First-principles data

Q: What does ωB97M-V/SMD//B3LYP-D4 with no outer waters give for [Zn(CH4N2S)(H2O)5]2+ (solvent: water) (octahedral, singlet, ligand bound by 1 S; ligand, in any protonation state: thiourea)?
A: The ligand S–Zn Wiberg bond order is 0.25, the lowest Zn–OH2 Wiberg bond index is 0.09 and the largest Zn–O(water) Wiberg bond index is 0.10.